First-principles data

At the r2SCAN meta-GGA level, interstitially incorporated Zn in amorphous ZrO₂ (for q = 0, averaged over cells with only the lowest-energy site of each counted) (remark: a learned potential made the glass; charge or spin leaves the guest in some cells) shows a Bader charge of Zn of 0.69 e and a net magnetic moment (spin) of 0 μB.
According to ωB97X-D3(BJ), the product complex of the gas-phase protolysis Rh(CH2CHCH2)3 + HN(CH3)2 → Rh(CH2CHCH2)2(N(CH3)2) + CH3CHCH2 (calculated as a singlet) has a Rh–C distance (bond broken in the reaction) of 2.27 Å, a Mayer bond index of the Rh-C bond that the reaction cleaves of 0.92, a H–N distance (bond broken in the reaction) of 3.12 Å, a Mayer bond index of the H-N bond that the reaction cleaves of 0.00, a d(Rh–N) for the bond formed by the reaction of 2.09 Å and a Rh-N Mayer bond order (bond formed by the reaction) of 0.58.
At the r2SCAN meta-GGA level, interstitial O in a stack of orthorhombic Hf0.5Zr0.5O2 between TiN(111) electrodes with 5.6 more O per nm² (5.5 Å from the electrode's outer plane at interface 1, in the orthorhombic Hf0.5Zr0.5O2, 6.3×10¹³ per cm²) (remark: one site in one model; the oxide holds a little charge at the Fermi level) shows a charge state at the electrode Fermi level of -2 e.
According to optB88-vdW//PBE0-D3(BJ), the gas-phase reaction CHF3 → CF2 + HF (remark: the same calculation in ωB97M-V missed its lab check on main-group barriers) has an activation enthalpy at 298 K (one step) of 257.8 kJ/mol.
According to r²SCAN+rVV10, wurtzite AlN with Ca on 8.33% of the cation sites and Ti on 8.33% of the cation sites ((0001) film at +2% biaxial strain, one quasi-random Al40Ca4Ti4N48 cell) has a mean atomic charge of Al from Bader analysis of 2.49 e, a mean atomic charge of Ca from Bader analysis of 1.44 e, a mean atomic charge of Ti from Bader analysis of 2.05 e and a mean atomic charge of N from Bader analysis of -2.37 e.
According to HISS, P on O's site in alpha-Al2O3 in R-3c (net spin 0 μB at charge +1 and 1 μB at charge 0) (remark: a lower electronic state was found; such values missed their lab check) has an energy released on relaxing charge state +1 from the equilibrium geometry of charge state 0 to its own of 2.13 eV and an energy released on relaxing charge state 0 from the equilibrium geometry of charge state +1 to its own of 3.45 eV.
According to optB88-vdW//rev-vdW-DF2, the reaction H2* → 2 H* on Ru(0001) precovered with 3.9 C2H5 per nm² (1.02 nm² cell) (remark: the same calculation in rev-vdW-DF2 missed its lab check on clean surfaces' barriers; an adsorbed state may be short-lived) has a forward barrier Ea,fwd, referenced to the adsorbed reactant of 0.17 eV.
At the RPBE//r²SCAN+rVV10 level, the reaction InCl3(N2H4)* + N2H4(g) → InCl3(N2H4)2* at a top In atom (originally bonded to 5 O) on bare bixbyite In2O3(111) (1.78 nm² cell) (remark: not checked against measurements; a state may be metastable) shows a reaction energy of the ligand's uptake of -0.73 eV.
According to ωB97M-V/C-PCM//B3LYP-D4 with no outer waters, the aqueous half-reaction [Ti(OH)(H2O)5]³⁺ + H⁺ + e⁻ ⇌ [Ti(H2O)6]³⁺ (remark: the same calculation in ωB97M-V/SMD missed its lab check) has an E°_red (vs. SHE) of 1.14 V.
At the PBEsol on HSE06 geometries level, Fe at an interstitial site (Feᵢ) in diamond cubic elemental silicon in Fd-3m, cubic (charge 0, spin 1, about Td symmetry, nucleus: Si with 4 Si at 2.35 to 2.38 Å and 1 Fe at 2.74 Å, 2.74 Å from the atom with the most spin, mean of 6 alike) shows a spin density integrated over the atom's Voronoi cell of -0.011 electrons.
According to HSE06 on r²SCAN+rVV10 geometries, SrSnO₃ (perovskite) (pseudomorphic (001) layer, equibiaxial strain -1%, crystal symmetry P21/m) (remark: not checked against measurements) has a theoretical energy band gap of 3.75 eV.
At the HSE06-D3(BJ)//r²SCAN+rVV10 level, the etch step (*Ge)2GeF2 + HF(g) → (*Ge)GeF3 + *GeH (HF breaking the Ge-Ge back bond; once the site has reacted with 1 F2) on F-terminated Ge(111) (one F per surface Ge atom) (in-plane cell area of 1.25 nm²) (remark: an adsorbed atom starts beneath the surface; its k-points omit Γ, so the gap may be too wide) shows a theoretical band gap of the thin slab before the reaction step, including surface states of 1.84 eV, a slab valence band maximum (VBM) including surface states, relative to vacuum, before reaction of -7.87 eV and a vacuum-aligned LUMO level of the starting slab of -6.03 eV.
At the HSE06 hybrid DFT level, wurtzite AlN with Be on 12.5% of the cation sites and Hf on 12.5% of the cation sites (stress-free, one quasi-random Al36Be6Hf6N48 cell) (remark: not checked against measurements) shows an a-axis lattice parameter of 3.157 Å and a c-axis lattice constant of 4.901 Å.
At the r²SCAN+rVV10 level, a loss peak (mostly the O-H stretch of hydrogen-bonded OH bonded to Si; the higher in wavenumber of 2 such) in the infrared difference spectrum (after less before, reacting groups only, field normal to the surface, 20 cm-1 line width) of the step Hf-O-H* + SiCl4 → Hf-O-SiCl3* + HCl (earlier: HfCl4 binds at O-H and loses Cl as HCl, then H2O replaces the grafted group's Cl with OH, releasing HCl (three times)) on OH-terminated α-cristobalite SiO₂(101) with 4.9 single Si-OH groups per nm² (simulation cell of 1.6 nm²) (remark: such values missed their lab check in r2SCAN+rVV10; the product may have lower forms) shows a ν̃_harm of 3359 cm⁻¹.
According to rev-vdW-DF2, the band of the antisymmetric C-H stretch of CH3 bonded to Si (4 modes per cell) at the reacting site after the step N-H* + SiMe3Cl → N-SiMe2Cl* + CH4 on (0001)-oriented β-Si₃N₄ with 6.0 NH₂ and 6.0 NH surface species per nm² (simulation cell of 1.5 nm²) (remark: such values missed their lab check in r2SCAN+rVV10; the product may have lower forms) has an intensity-weighted average harmonic wavenumber of 3022 cm⁻¹.
At the r²SCAN-D4//ωB97X-D3(BJ) level, gaseous WF3Cl (name: chlorotrifluorotungsten) (remark: not checked against measurements) shows an anion vertical electron detachment energy (VEDE) of 2.38 eV.
At the LDA on PBEsol geometries level, randomly distributed Co vacancies in cobalt monosilicide in P2₁3, cubic (defect-to-lattice-site ratio 12.0:100, corresponding to 24% of the cobalt positions) shows a density of states at the Fermi level of 0.35 states/(eV atom).
According to r²SCAN+rVV10, a surface Ga atom (bonded to 3 O, and to N of the adsorbate; 1.0 Å below the adsorbate-free surface's top heavy atom) beside the adsorbed product of the step O-H* + Ti(NMe2)4 → O-Ti(NMe2)3* + HNMe2 on am-InGaZnO₄ with a surface OH concentration of 6.9 per nm² (coverage 0.86 × 10¹⁴ cm⁻²) (remark: one small patch, and a learned potential made the glass; the surface is metastable, as it has a lower form; the product may have lower forms) has a shortest Ga–O bond length of 1.83 Å, a d_max(Ga–O) of 1.89 Å and a Ga–N bond length to the adsorbate of 1.96 Å.
At the ωB97M-V//ωB97X-D3(BJ) level, gaseous InBr3(NHMe2) (name: tribromo(dimethylamine)indium) (remark: not checked against measurements) shows a vertical ionisation energy (VIE) of 10.10 eV, a first adiabatic ionization energy (cation fragmented but still loosely held together) of 9.10 eV, a vertical EA of 0.16 eV, an adiabatic electron affinity (AEA) of 1.51 eV and an anion vertical electron detachment energy (VEDE) of 2.62 eV.
At the DFT (PBEsol) level, Ta-vacancy-assisted migration of Ta-site Ti in θ-tantalum(III) nitride (path: the lowest for long-range travel within one plane) (remark: a rival form or path lies close; not checked against measurements) shows a migration barrier at a hydrostatic volumetric strain of -1.5% of 3.646 eV, a migration barrier at a hydrostatic volumetric strain of +1.5% of 3.460 eV, a hopping barrier for (001) biaxial strain of -2% of 3.827 eV, a hopping barrier for (001) biaxial strain of +2% of 3.194 eV, a lowest migration barrier over all orientations with uniaxial stress along [100] giving -1% strain of 3.495 eV and a lowest migration barrier over all orientations with uniaxial stress along [100] giving +1% strain of 3.446 eV.
According to HSE06 hybrid DFT, a vacancy of O in rutile SnO2 in P42/mnm (charge +1, spin 1/2, about C2v symmetry, nucleus: O with 3 Sn at 2.05 to 2.12 Å, 2.05 Å from the atom with the most spin) has a ¹⁷O A-tensor eigenvalue of smallest magnitude of -104 MHz, an oxygen-17 hyperfine interaction tensor eigenvalue with the middle absolute value of -106 MHz, a ¹⁷O principal hyperfine coupling constant (largest in magnitude) of -137 MHz and a core-polarization contribution to the ¹⁷O isotropic hyperfine coupling constant of 6.18 MHz.
According to ωB97X-D3(BJ), gaseous Ru(allyl)2(CO) (name: bis(allyl)(carbonyl)ruthenium) has a zero-point energy of 4.119 eV.
At the ωB97M(2)//PBE0-D3(BJ) level, the gas-phase reaction Ca(NEt2)2 → Ca(NEt2) + NEt2 (remark: not checked against measurements) shows a bond dissociation enthalpy at 298 K of 276.0 kJ/mol.
At the ωB97M-V//ωB97X-D3(BJ) level, the gas-phase abstraction Ru(cymene)(tmm) + OH → Ru(cyclo[C(CH(CH2)(CH3))CHCHC(CH3)CHCH])(tmm) + H2O (cymene: p-cymene, tmm: trimethylenemethane) shows a κ_Eckart (highest TS, 100 °C) of 1, a κ_Eckart (highest TS, 200 °C) of 1, a κ_Eckart (highest TS, 300 °C) of 1 and a κ_Eckart (highest TS, 400 °C) of 1.
At the DFT (PBEsol) level, a periodic stack of TiO₂ and SiO₂ (001) layers sharing one rutile lattice (2/1 cation-plane sequence, zero-stress P21/c structure, ideal rutile axis convention, a ≤ b) (remark: the same calculation in PBEsol on the r2SCAN+rVV10 structure missed its lab check) shows an optical dielectric constant along the a axis of 6.01, an ε∞ along b of 5.92 and an ε∞ along c of 7.08.
According to DD-RSH-CAM, substitutional Sb on the Zn site (SbZn) in zinc-blende ZnSe has a 0–0 transition energy for hole capture starting from charge state 0 of 2.17 eV, a reorganization energy for hole capture by the q = 0 defect of 0.53 eV, an average phonon energy for hole capture in charge state 0 of 16 meV, a lower bound on the electron–phonon coupling strength (Huang–Rhys S) for hole capture at defect charge 0 of 32.1, a crossing-point barrier for nonradiative multiphonon hole capture by the center in charge state 0 of 1.27 eV and an emission maximum assuming radiative hole capture by a center of charge 0 of 1.64 eV.
At the r²SCAN+rVV10 level, Zn/Ti co-substituted AlN in the layered hexagonal phase, kept flat, with cation-site fractions of 16.7% and 16.7%, respectively (fully relaxed Al₃₂Zn₈Ti₈N₄₈ supercell, one special quasi-random structure) shows an ECN(Al) of 4.5, a d_mean(Al), bond length of 1.949 Å, an ECN(Zn) of 4.6, a d_mean(Zn), bond length of 2.067 Å, an ECN(Ti) of 4.6 and a d_mean(Ti), bond length of 1.978 Å.
According to r²SCAN+rVV10, the band of the skeletal bend at CH bonded to two C (mixed with the skeletal bend at C bonded to two C and N; the 2nd highest in wavenumber of 3 such; 2 modes per cell) at the reacting site after the step OH* + aniline → NHPh* + H2O on hydroxyl-terminated monoclinic HfO₂(-111) with 2.3 terminal and 2.3 bridged OH per nm² (simulation cell of 1.3 nm²) (remark: not checked against measurements; the product may have lower forms) has an IR intensity per cell with the field normal to the surface of 2.7 km/mol.
According to rev-vdW-DF2, adsorbed CH₂C(C)C on Ni(111) has a minimum bond length from adsorbed-species carbon to surface nickel of 1.84 Å, a maximum C–C bond distance in the adsorbate of 1.48 Å and an intra-adsorbate C–H bond length of 1.09 Å.
At the RPBE//r²SCAN+rVV10 level, the reaction SiMe2(nOct)(NMe2) → C12H28NSi* + H* (by C-H scission; SiMe2(nOct)(NMe2) = (dimethylamino)dimethyl(octyl)silane) on clean W(110) surface (supercell area of 1.48 nm²) (remark: not checked against measurements) shows an energy of the adsorbed products relative to the separated reactants, with surface annealing of 0.43 eV.
According to ωB97M-V/SMD//B3LYP-D4 with no outer waters, [Ni(HO₂)₃(H₂O)₃]⁻ in aqueous solution (octahedral, triplet, ligand bound by 3 O, protonated at O ×3; ligand, in any protonation state: peroxide) has a lowest Wiberg bond order from Ni to the ligand's O of 0.23, a highest Wiberg bond order from Ni to the ligand's O of 0.24, a lowest Ni–OH2 Wiberg bond index of 0.12 and a maximum Ni–OH₂ Wiberg bond index of 0.14.
At the rev-vdW-DF2 level, Al(N(CH3)2)2(dmap) adsorbed on Al/Ni-terminated NiAl(110) (dmap: 1-dimethylamino-2-propoxide) shows a minimum bond length from adsorbed-species aluminum to surface nickel of 2.36 Å, a minimum Al(ads)-Al(surf) bond distance of 2.88 Å, a minimum bond length from adsorbed-species nitrogen to surface aluminum of 2.07 Å, a maximum C–C bond distance in the adsorbate of 1.54 Å, an intra-adsorbate Al–O bond length of 1.75 Å and an intra-adsorbate C–O bond length of 1.41 Å.